First-principles data

With HSE06+BSE, we obtain for C7F5N [Pc] an EB of the lowest-lying direct exciton of 2.241 eV, a lowest bright exciton energy of 3.210 eV and a n(589 nm) with excitonic effects of 1.776.